First-principles data

We ran DFT-PBEsol on randomly distributed substitutional Cr on Mo sites in cubic Mo (Im-3m, No. 229) (6.0 per 100 host sites, ferromagnetic initial configuration) and found that its typical distance from Cr to the nearest Cr is 3.15 Å, its typical distance from Cr to the nearest Mo is 2.64 Å and its typical distance from Mo to the nearest Mo is 2.67 Å.